crystal & symmetry & theory & remark & formation energy [eV/atom] \\
\hline
Fe$_{3}$Co$_{3}$Ni$_{4}$ & P3m1 & DFT (LDA) & doubtful: it includes the strain energy of another functional's geometry & 0.04 \\